{"compound": "Cu4Se5Si2Te", "space_group": "Cm", "method": "r²SCAN", "volume per atom [Å^3/atom]": 22}
{"compound": "AgO7S2Ta", "space_group": "Cmcm", "system": "biaxial ε_∥ = +1.6%, (100) plane", "method": "PET-OMat-S+D3(BJ) (machine-learned potential)", "volume per atom [Å^3/atom]": 14}